Simulation summary

Crystal & Space group & System & Theory & Result & measured \\
\hline
hcp La & P63/mmc & - & HSE12s & electronic density of states near the Fermi level (within about 0.2 eV) 1.646 states/eV per atom; ⟨vF⟩ 3.015 10⁵ m/s; G_VRH 12.30 GPa; E_VRH 31.83 GPa; C11 43.29 GPa; C12 13.86 GPa & La (dhcp, P63/mmc): Young's modulus 36.6 GPa (300 K); La (α, dhcp, P63/mmc): shear modulus 14.3 GPa \\
SrCoCuGe2 & I-4m2 & on the lattice of SrPdCuGe2 & vdW-DF-cx & electronic density of states near the Fermi level (within about 0.2 eV) 0.801 states/eV per atom; DOS spin polarization near EF -29.08 %; maximum atom-resolved spin moment 0.828 μ_B & - \\
cubic SmNaRb₂Cl₆ & Fm3̄m & lattice fixed to that of Cs₂NaSmCl₆ & r²SCAN & electronic density of states near the Fermi level (within about 0.2 eV) 0.836 states/eV per atom; DOS spin polarization near EF 100 %; maximum atom-resolved spin moment 4.978 μ_B & - \\
hexagonal Ru₇Rh & P6̄m2 & at 10 GPa & PBEsol & electronic density of states near the Fermi level (within about 0.2 eV) 1.363 states/eV per atom & - \\
orthorhombic Zr₃GeP & Cmcm & - & HSE06 & electronic density of states near the Fermi level (within about 0.2 eV) 0.465 states/eV per atom; G_VRH 59.96 GPa; E_VRH 155.8 GPa; ν_VRH 0.299; longitudinal sound velocity vl (polycrystalline) 5.754 km s⁻¹; transverse sound velocity vt of the polycrystalline aggregate 3.082 km s⁻¹ & - \\
cubic CoMnV₆ & Pm3̄ & - & PBEsol & electronic density of states near the Fermi level (within about 0.2 eV) 0.918 states/eV per atom & - \\
tetragonal Zn₄Co₃Fe & P4/mmm & biaxial ε∥ = +3%, (001) plane & r²SCAN & electronic density of states near the Fermi level (within about 0.2 eV) 0.418 states/eV per atom; DOS spin polarization near EF -14.16 %; maximum atom-resolved spin moment 2.764 μ_B; strain energy per atom 9.292 meV per atom; average in-plane normal stress (+ tensile, − compressive) 3.945 GPa & - \\
TaNi3 & Pmmn & -0.5% biaxial strain in the (001) plane & OFR2 & electronic density of states near the Fermi level (within about 0.2 eV) 0.612 states/eV per atom & - \\
orthorhombic Co₅Mo & Cmmm & lattice fixed to that of FeCo₅ & HISS & electronic density of states near the Fermi level (within about 0.2 eV) 0.315 states/eV per atom; DOS spin polarization near EF 1.75 %; maximum atom-resolved spin moment 2.254 μ_B & - \\
orthorhombic Ge₂Si₂C & Imm2 & ε_biax = -3.6% in the (100) plane, all other strains zero & TM & electronic density of states near the Fermi level (within about 0.2 eV) 0.070 states/eV per atom & - \\
monoclinic Cu₂AgCo & P2/m & - & optB86b-vdW & electronic density of states near the Fermi level (within about 0.2 eV) 0.842 states/eV per atom; ⟨vF⟩ 3.071 10⁵ m/s; DOS spin polarization near EF -61.81 %; maximum atom-resolved spin moment 1.447 μ_B & - \\
tetragonal Zn₃Pt₄Ag & I4/mmm & lattice fixed to that of MgPt₄Zn₃ & r²SCAN & electronic density of states near the Fermi level (within about 0.2 eV) 0.243 states/eV per atom & - \\
trigonal Ge₂Cd₂SeTe₃ & P3m1 & lattice fixed to that of Ge₂Zn₂SeTe₃ & rev-vdW-DF2 & electronic density of states near the Fermi level (within about 0.2 eV) 0.298 states/eV per atom & - \\
tetragonal RhMnCaP₂ & I4̄m2 & - & LDA & electronic density of states near the Fermi level (within about 0.2 eV) 0.427 states/eV per atom & - \\
tetragonal Au₄Ni₄Zr & I4/mmm & lattice fixed to that of ZrPd₄Au₄ & PBEsol & electronic density of states near the Fermi level (within about 0.2 eV) 0.585 states/eV per atom & - \\
orthorhombic NiPtCoFe & Pmmm & +1.5% axial strain in the [010] direction & PBEsol & electronic density of states near the Fermi level (within about 0.2 eV) 0.750 states/eV per atom; ⟨vF⟩ 3.638 10⁵ m/s; DOS spin polarization near EF -40.21 %; maximum atom-resolved spin moment 2.855 μ_B; strain energy per atom 1.475 meV per atom; stress along the uniaxial loading direction (positive for tension) 2.710 GPa & - \\